Simulation summary

formula & system & theory & remark & E$_{a}$ from the adsorbed reactant [eV] \\
\hline
reaction Ru(CH2CHCHCH)(PhEt)* → Ru(PhEt)* + CH2CHCHCH* on Ru(10-11) & PhEt: ethylbenzene & RPBE//rev-vdW-DF2 & the saddle has no imaginary mode on a rigid slab; the barrier may be too low, as DFT didn't follow the whole path & 0.37 \\